Ba$_2$AgCu [#160], neutral missing Cu atom, 28-atom cell, from the pure elements by PET-OMAD-S (machine-learned potential) → defect formation energy 0.16 eV
Mg3Zn5S5Se3 [P3m1], I substituting for Se (site 3 of 3), 1 in 12 by AM05 → computed widest gap near the Fermi level 1.460 eV, computed gap between filled and empty levels 0.000 eV
VWO5 [P1] by GGA-PBEsol → density of states within about 0.4 eV of the Fermi level 0.256 states/eV per atom, spin polarisation near the Fermi level 72.33 %, largest spin moment on one atom 0.692 μB
InAlBSb$_3$ (010) [#8], 4.2 Å film by GGA-PBEsol → ionization potential 4.91 eV
Al$_2$NP (110) [#26], 6.0 Å film by r²SCAN → computed band gap 2.57 eV
BaPt$_4$Al$_4$ (001) [#87], 9.2 Å film by HSE (remark: doubtful: it includes the strain energy of another functional's geometry) → surface energy 1.18 J/m²
CrGa$_2$S$_4$ [#164] by sX-LDA → largest spin moment on one atom 3.844 μB
ZrAg$_4$ (110) [#87], 9.2 Å film by v2-sregTM → work function 4.45 eV
YZnGa$_2$ [#123] by HSE → density of states within about 0.4 eV of the Fermi level 0.282 states/eV per atom
NbMoSe$_3$Te [#31], 2D sheet, 2 layers by r2SCAN+rVV10 → computed band gap 0.00 eV
Ba$_2$Pd$_3$AgIn$_4$ [#21], Pb replacing In (site 2 of 3), 1 in 12 by r2SCAN+rVV10 → substitution energy 0.18 eV
CsO$_3$Br (11$\bar{2}$0) [#160], 16.1 Å film by HSE → mean distance to the nearest neighbour 1.952 Å, distance between the film's outermost nuclei 15.27 Å, shortest distance between two atoms 1.639 Å